DFT results

When Rb₂ScNpO₆ (space group Fm3̄m, no. 225) is calculated with DFT-r2SCAN, the volumetric mass density is 6.25 g/cm^3, the ΔE vs. competing phases is 63 meV/atom and the E_coh is 5.49 eV/atom.